First-principles data

Task: estimate the r2SCAN+rVV10 result for triclinic CuGaBrCl3 (P1) (evaluated at temperature T = 300 K).
Answer: frequency below which heat is carried (50%) 27 cm-1 and frequency below which heat is carried (90%) 44 cm-1

Task: estimate the r²SCAN result for tetragonal Nb3Au2 (I4/mmm) (evaluated at temperature T = 300 K).
Answer: frequency below which heat is carried (50%) 51 cm-1 and frequency below which heat is carried (90%) 159 cm-1